gaseous Ta(OMe)3, name: trimethoxotantalum by ωB97M-V//ωB97X-D3(BJ) (remark: the ion is at best metastable) => Ta(6s) character of the attached electron's orbital at the anion's equilibrium geometry 5 %, O(2p) character of the attached electron's orbital at the anion's equilibrium geometry 4 %